* NH2/H-terminated Si(100)-(2×1) (one of each per dimer, all NH2 on the same side of the dimer row), band of the scissor of NH2 bonded to Si (3 modes per cell) at the reacting site after the step N-H* + MoO2Cl2 → N-MoO2Cl* + HCl, 1.2 nm² cell: GGA-PBEsol (remark: not checked against measurements; the product may have lower forms) infrared intensity (per cell, field normal to the surface) 27 km/mol